Calculated properties

Au1 Ru1 Ta1 (I4mm), Ni atom occupying an Au lattice site (NiAu), 1 in 9 by DFT-LDA → theoretical highest occupied to lowest unoccupied eigenvalue gap 0.000 eV